Calculated properties

Al2O3 [R-3c], corundum-type, under pure shear stress along [1-100] on (11-20) | RPBE (remark: not checked against measurements; in r2SCAN an instability sets in before the peak) | γ_eng at τ_peak: 15.7 %